Q: What does SevenNet-l3i5 (machine-learned potential) give for Nb<sub>4</sub>InC<sub>2</sub>S (space group P-6m2)?
A: The lowest Γ-point phonon frequency excluding acoustic modes (imaginary reported as negative) is 60.60 cm-1.

Q: What does LDA give for NiAs-type niobium(II) sulfide (+2% axial strain along [1-100] at fixed cross-section)?
A: The lowest Γ-point phonon frequency excluding acoustic modes (imaginary reported as negative) is 150.0 cm-1.

Q: What does r2SCAN give for 1T-PdSe2 (space group P-3m1) (+1.5% shear strain between [0001] and [1-100])?
A: The lowest Γ-point phonon frequency excluding acoustic modes (imaginary reported as negative) is 131.3 cm-1.

Task: estimate the SevenNet-l3i5+D3(BJ) (machine-learned potential) result for La<sub>3</sub>BiO<sub>3</sub> (space group C2/m).
Answer: lowest Γ-point phonon frequency excluding acoustic modes (imaginary reported as negative) 39.07 cm-1

Task: estimate the r2SCAN result for CuSn2GaO4 (space group C2/m) (+3% uniaxial strain along [001]).
Answer: lowest Γ-point phonon frequency excluding acoustic modes (imaginary reported as negative) 78.04 cm-1

Q: What does PBEsol give for ScAl2CNO (space group R-3m) (+3% uniaxial strain along [11-20], other dimensions held)?
A: The lowest Γ-point phonon frequency excluding acoustic modes (imaginary reported as negative) is 109.7 cm-1.

Task: estimate the r2SCAN result for Ga<sub>3</sub>Al<sub>2</sub>P<sub>3</sub>Sb<sub>2</sub> (space group Imm2) (-3% biaxial strain parallel to (001)).
Answer: lowest Γ-point phonon frequency excluding acoustic modes (imaginary reported as negative) 49.07 cm-1

Q: What does r2SCAN give for BaCaS2 (space group R-3m) (-0.8% biaxial strain in the (0001) plane)?
A: The lowest Γ-point phonon frequency excluding acoustic modes (imaginary reported as negative) is 107.4 cm-1.